Calculated properties

crystal, case, theory, remark, result
La_Al substitutional defect in an Mo(110)/amorphous Al2O3/Mo(110) metal-insulator-metal stack, "5.6 Å from the electrode's outer plane at interface 1, in the amorphous Al2O3, at a site bonded to 4 O, 8.9×10¹³ per cm²", LAK, one site in one model, "Bader electron transfer from the defect to the electrode -0.17; q_B(La), the net Bader charge 2.16 e"
O vacancy in a TiN(001)/monoclinic HfO2(010)/TiN(001) stack, "2.2 Å from the electrode's outer plane at interface 2, at a site bonded to 4 Hf + 1 Ti, 9.4×10¹³ per cm²", DFT-HSE06, one site in one model, Bader electron transfer from the defect to the electrode 0.20
V_O in a TiN(001)/a-ZrO2/TiN(001) stack, "4.1 Å from the electrode's outer plane at interface 1, in the amorphous ZrO2, at a site bonded to 4 Zr, 8.6×10¹³ per cm²", DFT-HSE06, one site in one model; includes another atom's leaving its site; the defect moves or rebonds away from this site, Bader electron transfer from the defect to the electrode 1.15; minimum Zr-Zr distance across the vacant site 3.55 Å
chlorine on oxygen's site in a stack of monoclinic HfO2(001) sandwiched between Ti3AlC(001) electrodes, "2.2 Å from the electrode's outer plane at interface 1, at a site bonded to 2 Hf + 1 Ti, 7.5×10¹³ per cm²", DFT-HSE06, one site in one model; the defect moves or rebonds away from this site; run without spin, "Bader electron transfer from the defect to the electrode 0.05; q_B(Cl), the net Bader charge -0.97 e"
H on O's site in a stack of amorphous HfO2 between W(110) electrodes with 6.2 more O per nm², "1.3 Å from the electrode's outer plane at interface 1, at a site bonded to 1 Hf + 2 W, 8.8×10¹³ per cm²", DFT-PBEsol, one site in one model, "Bader electron transfer from the defect to the electrode 0.52; q_B(H), the net Bader charge -0.49 e"
"substitutional C_O in the a-SiO2-based stack between Ru(0001) electrodes, O excess 1.1 nm⁻²", "1.1 Å from the electrode's outer plane at interface 1, at a site bonded to 1 Ru + 1 Si, 10.5×10¹³ per cm²", DFT-r2SCAN, one site in one model; the defect moves or rebonds away from this site, "Bader electron transfer from the defect to the electrode -0.04; distance from the C atom to its nearest bonded neighbour, Si 1.84 Å; q_B(C), the net Bader charge -1.32 e"
Y on Si's site in a stack of amorphous SiO2 between Mo(110) electrodes with 1.8 more O per nm², "3.9 Å from the electrode's outer plane at interface 1, in the amorphous SiO2, at a site bonded to 4 O, 8.9×10¹³ per cm²", LAK, one site in one model; the defect moves or rebonds away from this site, "Bader electron transfer from the defect to the electrode -0.44; q_B(Y), the net Bader charge 2.28 e"
La on Al's site in a stack of amorphous Al2O3 between TiN(001) electrodes, "3.0 Å from the electrode's outer plane at interface 1, at a site bonded to 4 O, 8.6×10¹³ per cm²", LAK, one site in one model, "Bader electron transfer from the defect to the electrode 0.00; q_B(La), the net Bader charge 2.13 e"
an O vacancy in a stack of orthorhombic Hf0.5Zr0.5O2 between TiN(111) electrodes with 5.6 more O per nm², "1.3 Å from the electrode's outer plane at interface 2, at a site bonded to 3 Ti + 1 Zr, 6.3×10¹³ per cm²", DFT-HSE06, one site in one model; run without spin, Bader electron transfer from the defect to the electrode 0.82
interstitial O atom in a symmetric W(110)/amorphous Al2O3/W(110) structure, "1.5 Å from the electrode's outer plane at interface 2, 8.8×10¹³ per cm²", LAK, one site in one model; unstable Bader basins, "Bader electron transfer from the defect to the electrode -1.17; q_B(O), the net Bader charge -1.41 e"
O vacancy in a TaC(001)/monoclinic HfO2(001)/TaC(001) stack, "2.1 Å from the electrode's outer plane at interface 2, at a site bonded to 2 Hf + 1 Ta, 7.5×10¹³ per cm²", DFT-HSE06, one site in one model; includes another atom's leaving its site, Bader electron transfer from the defect to the electrode 1.35
Al on Hf's site in a stack of amorphous HfO2 between TaN(001) electrodes, "2.4 Å from the electrode's outer plane at interface 1, at a site bonded to 1 N + 6 O, 8.0×10¹³ per cm²", LAK, one site in one model; includes another atom's leaving its site, "Bader electron transfer from the defect to the electrode 1.22; q_B(Al), the net Bader charge 2.56 e"
interstitial F in an amorphous SiO2 stack with W(110) electrodes on both sides and 1.8 extra O per nm², "1.6 Å from the electrode's outer plane at interface 1, 8.8×10¹³ per cm²", DFT-HSE06, one site in one model, "Bader electron transfer from the defect to the electrode -0.68; q_B(F), the net Bader charge -0.76 e"
H replacing O in the Pt(111)/m-HfO2(010)/Pt(111) MIM stack, "1.7 Å from the electrode's outer plane at interface 1, at a site bonded to 2 Hf + 1 Pt, 9.4×10¹³ per cm²", LAK, one site in one model; run without spin, "Bader electron transfer from the defect to the electrode 0.72; q_B(H), the net Bader charge -0.21 e"
Si on Zr's site in a stack of orthorhombic Hf0.5Zr0.5O2 between W(001) electrodes with 6.0 more O per nm², "3.5 Å from the electrode's outer plane at interface 1, in the orthorhombic Hf0.5Zr0.5O2, at a site bonded to 7 O, 7.5×10¹³ per cm²", DFT-r2SCAN, one site in one model; the defect moves or rebonds away from this site, "Bader electron transfer from the defect to the electrode -0.05; distance from the Si atom to its nearest bonded neighbour, O 1.6 Å; q_B(Si), the net Bader charge 3.30 e"
N on O's site in a stack of monoclinic HfO2(010) between Mo(110) electrodes with 5.6 more O per nm², "1.7 Å from the electrode's outer plane at interface 1, at a site bonded to 2 Hf + 1 Mo, 9.4×10¹³ per cm²", LAK, one site in one model, "Bader electron transfer from the defect to the electrode -0.31; q_B(N), the net Bader charge -1.57 e"
O vacancy in a stack of amorphous HfO2 and amorphous SiO2 between TiN(001) electrodes with 1.7 more O per nm², "2.0 Å from the electrode's outer plane at interface 2 (with the amorphous SiO2), at a site bonded to 1 Si + 1 Ti, 8.6×10¹³ per cm²", LAK, one site in one model, Bader electron transfer from the defect to the electrode 0.22